Simulation summary

YLiTe₂ (P3m1, #156) | r²SCAN | harmonic mean of the directional hole effective masses: 0.385 m0
CaO4Br2 (Ccce) | r2SCAN+D3(BJ) | harmonic mean of the directional hole effective masses: 2.848 m0